DFT results

WC-type ZrSe by r2SCAN+rVV10 => bulk modulus K 130 GPa
hexagonal La2Ni2Te (P-6m2, #187) by r2SCAN+rVV10 => density ρ 6.97 g cm⁻³, formation energy ΔEcp relative to the most competing phases 55 meV atom⁻¹, cohesive energy 5.00 eV/atom, DOS at the Fermi level 0.96 per eV per atom
h-GaTe by r2SCAN+D4 => density ρ 5.34 g cm⁻³, formation energy ΔEcp relative to the most competing phases -85 meV atom⁻¹; vs measured: GaTe (monoclinic, C2/m): density 5.44 g/cm³
Gd2Sn2O7 (Fd-3m) by r2SCAN with the gap of HSE06, with independent particles => imaginary part of the film's refractive index at 193 nm 0.41, film n at 193 nm 2.56
monoclinic Mg3SeS2 (Cc, #9) by time-dependent r2SCAN => TDDFT principal electron energy-loss peak position 16.2 eV
monoclinic Cu3In2GaTe6 (C2, #5) by Boltzmann equation in r2SCAN => lattice thermal conductivity anisotropy κ_max/κ_min at 300 K (r2SCAN) 1.08, lowest directional κL at 300 K (r2SCAN) 6.39 W/m·K, mean fractional phonon linewidth ⟨Γ/ω⟩ at T = 300 K from r²SCAN 1.3 %, lattice thermal conductivity (κxx + κyy + κzz)/3 at 300 K (r2SCAN, BTE) 6.57 W/m·K
orthorhombic Al2VO5 (Cmcm, #63) by r²SCAN => density ρ 3.83 g cm⁻³, formation energy ΔEcp relative to the most competing phases 50 meV atom⁻¹, cohesive energy 6.26 eV/atom
tetragonal In2S3 (I41md, #109), (1 0 1) face by r2SCAN+rVV10 => surface formation energy 0.52 J/m^2
orthorhombic Rb3AuGe4 (Pmmn, #59) by r²SCAN => G-modulus 10 GPa, tensile modulus 26 GPa
chalcopyrite CuInSe2, temperature: 300 by HSE06 => HSE06 κph(300 K) along the crystallographic c axis from the Peierls–Boltzmann equation 7.27 W/m·K; vs measured: thermal conductivity 3.7 W/(m K) (chalcopyrite, 300 K)
tetragonal Co5Si2B (I4/mcm, #140), (3 2 1) face by r²SCAN => electron work function 4.73 eV
trigonal ZrTa2C3 (P-3m1, #164) by r²SCAN => density ρ 11.59 g cm⁻³, formation energy ΔEcp relative to the most competing phases 0 meV atom⁻¹, cohesive energy 8.24 eV/atom, DOS at the Fermi level 0.27 per eV per atom